Computed values

Within RPBE//PBE0-D3(BJ), the gas-phase reaction AlBr → Al + Br (remark: not checked against measurements) is found to have a ΔH<sub>rxn</sub> at 298 K of 412.9 kJ mol⁻¹.